{"formula": "Si", "case": "substitutional C atom complexed with a substitutional Zn atom, charge 0, spin 1, about C3v symmetry, nucleus: Si with 4 Si at 2.36 to 2.37 Å, 3.85 Å from the atom with the most spin, mean of 3 alike", "xc": "HSE06 hybrid DFT", "remark": "the isotropic part lacks core polarization", "isotropic ²⁹Si hyperfine coupling a [MHz]": -4.34, "axial ²⁹Si hyperfine coupling b (A∥ = a + 2b) [MHz]": -1.65}
{"formula": "4H-SiC", "case": "Mg substitutional on Si, 4H polytype, charge -1, spin 1/2, on the quasi-cubic site of Si, about Cs symmetry, nucleus: Si with 4 C at 1.86 to 1.89 Å, 1.86 Å from the atom with the most spin", "xc": "r2SCAN on HSE06 geometries", "remark": "the isotropic part lacks core polarization", "isotropic ²⁹Si hyperfine coupling a [MHz]": 24.4, "axial ²⁹Si hyperfine coupling b (A∥ = a + 2b) [MHz]": 0.30}